Crystal & System & Theory & Remark & Result \\
\hline
amorphous Ga-Zn oxide (Ga:Zn = 2:1) & Ga atom (bonded to 4 O; 2.71 Å from the defect) at an O vacancy holding one H (charge +1; as H on metal; the missing O was bonded to 2 Ga and 1 Zn; nearest metals Ga at 1.8 Å, Zn at 2.1 Å, Ga at 2.7 Å, Ga at 3.6 Å and Ga at 3.6 Å) & LAK on r2SCAN geometries & such values missed their lab check; a learned potential made the glass & quadrupole interaction constant C_Q of the ⁷¹Ga nucleus -13.3 MHz \\
amorphous indium-gallium oxide (1:2 In:Ga) & Ga atom (with a share of the trapped electrons; neighbours O at 1.88, 1.99, 2.03 and 2.08 Å; nearest metal In at 2.74 Å; 1.72 Å from the defect) at an O vacancy (charge 0; the missing O was bonded to 1 In and 2 Ga; nearest metals In at 1.6 Å, Ga at 1.7 Å, Ga at 2.4 Å, Ga at 3.2 Å and Ga at 3.7 Å) & DFT (r2SCAN) & such values missed their lab check; a learned potential made the glass & quadrupole interaction constant C_Q of the ⁷¹Ga nucleus -14.4 MHz; electric field gradient asymmetry parameter 0.68 \\